Computed values

[HSE] Cu₂ScSi (space group Cmcm), substitutional arsenic impurity at the silicon site, substituted fraction x = 1/8 (remark: doubtful: it includes the strain energy of another functional's geometry): substitutional energy = -0.68 eV
[SevenNet-0 (machine-learned potential)] Sn₄MoS₁₀ (space group C2/m) (remark: doubtful: it includes the strain energy of another functional's geometry): formation energy per atom = -0.43 eV/atom